{"formula": "cleavage of CCHCHCHC* into CHCHCHC* and adsorbed carbon on θ-CuAl2(001) terminated by Al", "xc": "optB88-vdW//rev-vdW-DF2", "remark": "not checked against measurements", "energy of reaction with all species adsorbed separately [eV]": 0.69}
{"formula": "H elimination from adsorbed cyclo[C(CH2CH3)(SiH)CHCHCHCH] to adsorbed cyclo[C(CH2CH3)(Si)CHCHCHCH] plus adsorbed H on the Si-terminated CoSi2(111) surface", "xc": "RPBE//rev-vdW-DF2", "remark": "not checked against measurements", "energy of reaction with all species adsorbed separately [eV]": -0.46}